Computed values

PBEsol predicts that 4-atom Al cluster on the clean buckled-dimer Ge(100)-p(2×2) surface (lowest form found, unreacted with the surface) (remark: the same calculation in r2SCAN+rVV10 missed its lab check; the intact adatom is only metastable) has an energy released per atom when isolated adatoms aggregate into the cluster (positive if exothermic) of 0.52 eV.